Computed values

compound  space group  case  functional  (+/-) transition level above the valence band [eV]  (+/-) transition level below the conduction band [eV]
Y₄Si₂O₇S₃  #141  P incorporated on the Si sublattice  DD-RSH-CAM  3.56  0.63